First-principles data

| Formula | Case | Method | Result |
|---|---|---|---|
| gaseous HOI⁺ | doublet, cation of: hypoiodous acid | ωB97X-D3(BJ) | Hirshfeld charge on the O atom -0.10 e; Hirshfeld charge on the H atom 0.25 e; Hirshfeld charge on the I atom 0.85 e; Hirshfeld spin population on the O atom 0.23; Hirshfeld spin population on the H atom 0.01; Hirshfeld spin population on the I atom 0.76 |
| gaseous HOI | name: hypoiodous acid | ωB97X-D3(BJ) | Hirshfeld charge on the O atom -0.28 e; Hirshfeld charge on the H atom 0.17 e; Hirshfeld charge on the I atom 0.10 e |
| gaseous Cl2O⁻ | doublet, much stretched, anion of: dichlorine monoxide | ωB97X-D3(BJ) | Hirshfeld charge on the O atom -0.27 e; least positive Hirshfeld charge on one Cl atom -0.58 e; most positive Hirshfeld charge on one Cl atom -0.14 e; Hirshfeld spin population on the O atom 0.53; lowest Hirshfeld spin population on one Cl atom 0.08; highest Hirshfeld spin population on one Cl atom 0.40 |
| gaseous OH⁻ | singlet, anion of: hydroxyl radical | ωB97X-D3(BJ) | Hirshfeld charge on the O atom -0.94 e; Hirshfeld charge on the H atom -0.06 e |
| gaseous Cl2O | name: dichlorine monoxide | ωB97X-D3(BJ) | Hirshfeld charge on the O atom -0.10 e; Hirshfeld charge on each Cl atom 0.05 e |